Simulation summary

Compound & Space group & Theory & Result \\
\hline
BiNaRb₂Br₆ & No. 14 & r²SCAN+rVV10 & shortest Bi–Br bond length 2.85 angstrom; shortest Na–Br bond length 2.89 angstrom; shortest Rb–Br bond length 3.41 angstrom \\
Zn₁₁RhHf & No. 12 & r²SCAN & Zn–Zn nearest-neighbor distance 2.51 angstrom; shortest Rh–Zn bond length 2.52 angstrom; shortest Hf–Zn bond length 3.02 angstrom \\
HfLaCa₂As₄ & No. 10 & r²SCAN+rVV10 & shortest Hf–As bond length 2.75 angstrom; shortest Ca–As bond length 2.91 angstrom; shortest La–As bond length 2.97 angstrom \\
FeLa₂Si₂ & No. 12 & r²SCAN & shortest Fe–Si bond length 2.40 angstrom; shortest La–Si bond length 3.01 angstrom \\
W2Co21B6 & Fm-3m & r²SCAN & shortest Co–B bond length 2.06 angstrom; Co–Co nearest-neighbor distance 2.32 angstrom; shortest W–Co bond length 2.38 angstrom \\
ZnAg₂Sr₅ & No. 140 & r²SCAN & Ag–Ag nearest-neighbor distance 2.87 angstrom; shortest Sr–Ag bond length 3.39 angstrom; shortest Sr–Zn bond length 3.58 angstrom \\
LaRh2Si2 & I4/mmm & r²SCAN & shortest Rh–Si bond length 2.40 angstrom; shortest La–Si bond length 3.21 angstrom \\
Zr₇Sc & No. 71 & r²SCAN & Zr–Zr nearest-neighbor distance 2.97 angstrom; Sc–Sc nearest-neighbor distance 3.17 angstrom \\
K3CeTb2S6 & C2/m & r²SCAN+rVV10 & shortest Tb–S bond length 2.78 angstrom; shortest Ce–S bond length 2.85 angstrom; shortest K–S bond length 3.14 angstrom \\
C₁₄H₁₄BrF₃O₂ & No. 2 & r²SCAN+rVV10 & shortest H–O bond length 0.98 angstrom; shortest C–H bond length 1.08 angstrom; C–C nearest-neighbor distance 1.34 angstrom; shortest C–F bond length 1.34 angstrom; shortest C–O bond length 1.36 angstrom; shortest C–Br bond length 1.90 angstrom \\
Mg₄Ca₃SrSi₈O₂₄ & No. 3 & r²SCAN & shortest Si–O bond length 1.59 angstrom; shortest Mg–O bond length 2.04 angstrom; shortest Ca–O bond length 2.34 angstrom; shortest Sr–O bond length 2.46 angstrom \\
C₁₆H₁₆N₂O₄S & No. 4 & r²SCAN+rVV10 & shortest C–H bond length 1.08 angstrom; shortest O–N bond length 1.22 angstrom; C–C nearest-neighbor distance 1.39 angstrom; shortest O–S bond length 1.44 angstrom; shortest C–N bond length 1.47 angstrom \\
SnSr₂S₄ & No. 11 & r²SCAN+rVV10 & shortest Sn–S bond length 2.36 angstrom; shortest Sr–S bond length 2.97 angstrom \\
C6H6BrClKNO3S & P21/c & r²SCAN+rVV10 & shortest N–Br bond length 1.92 angstrom; shortest K–O bond length 2.68 angstrom \\
IrCoMg₂Ge₂ & No. 72 & r²SCAN & shortest Co–Ge bond length 2.39 angstrom; shortest Ir–Ge bond length 2.51 angstrom; shortest Mg–Ge bond length 2.76 angstrom \\
TiCr₃Na₃S₈ & No. 166 & r²SCAN & shortest Cr–S bond length 2.42 angstrom; shortest Ti–S bond length 2.45 angstrom; shortest Na–S bond length 2.83 angstrom \\
Au₂Ag₂Ge & No. 12 & r²SCAN & shortest Au–Ge bond length 2.65 angstrom; shortest Ag–Ge bond length 2.79 angstrom; shortest Ag–Au bond length 2.83 angstrom \\
Al₅Mn₂Ge₅ & No. 63 & r²SCAN & shortest Al–Ge bond length 2.57 angstrom; shortest Mn–Ge bond length 2.59 angstrom \\
Co4CuGa11 & P2/m & r²SCAN & shortest Co–Ga bond length 2.27 angstrom; shortest Co–Cu bond length 2.47 angstrom \\
ScCuZnIn & F-43m & r²SCAN & shortest Cu–In bond length 2.80 angstrom; shortest Sc–Cu bond length 2.80 angstrom; shortest Sc–Zn bond length 2.80 angstrom \\
Li3Cr3TiO8 & R-3m & r²SCAN+U & shortest Ti–O bond length 1.95 angstrom; shortest Cr–O bond length 2.00 angstrom; shortest Li–O bond length 2.15 angstrom \\
Mg2CrTiN4 & P2/m & r²SCAN & shortest Cr–N bond length 2.04 angstrom; shortest Ti–N bond length 2.05 angstrom; shortest Mg–N bond length 2.17 angstrom \\
Sc₂Cs₂TeSe₃ & No. 156 & r²SCAN+rVV10 & shortest Sc–Se bond length 2.75 angstrom; shortest Sc–Te bond length 2.91 angstrom; shortest Cs–Se bond length 3.53 angstrom \\
Cs4Sc3NpSe8 & R-3m & r²SCAN+rVV10 & shortest Sc–Se bond length 2.76 angstrom; shortest Np–Se bond length 2.90 angstrom; shortest Cs–Se bond length 3.46 angstrom \\
ReTeSCl₄ & No. 82 & r²SCAN+rVV10 & shortest Re–S bond length 2.31 angstrom; shortest Te–Cl bond length 2.35 angstrom; shortest Re–Cl bond length 2.45 angstrom \\
NbTi₃ & No. 194 & r²SCAN & Ti–Ti nearest-neighbor distance 2.91 angstrom; shortest Ti–Nb bond length 2.92 angstrom \\
ZnSbF5 & P21/c & r²SCAN & shortest Zn–F bond length 1.97 angstrom; shortest Sb–F bond length 2.00 angstrom \\
Ca₂SrBaTe₄ & No. 10 & r²SCAN+rVV10 & shortest Ca–Te bond length 3.19 angstrom; shortest Sr–Te bond length 3.36 angstrom; shortest Ba–Te bond length 3.41 angstrom \\
Mg₃CuCl₈ & No. 12 & r²SCAN+rVV10 & shortest Cu–Cl bond length 2.33 angstrom; shortest Mg–Cl bond length 2.44 angstrom \\
MgAu2Al & P4/mmm & r²SCAN & shortest Au–Al bond length 2.79 angstrom; shortest Mg–Au bond length 2.79 angstrom \\
Sn₂Ga₄PtSr₂ & No. 139 & r²SCAN & shortest Pt–Ga bond length 2.60 angstrom; shortest Pt–Sn bond length 2.75 angstrom; shortest Sr–Sn bond length 3.33 angstrom \\
MoEuRa₂O₆ & No. 225 & r²SCAN & shortest Mo–O bond length 1.95 angstrom; shortest Eu–O bond length 2.35 angstrom; shortest Ra–O bond length 3.05 angstrom \\